When the beta-yttrium disilicate(110) surface (space group C2/m, no. 12) (5.4 Å film) is calculated with PBEsol, the ionization potential is 6.12 eV.

We ran PBEsol on the In2GaSb3(100) surface (space group Imm2, no. 44) (9.0 Å film) and found that its ionization potential is 4.57 eV.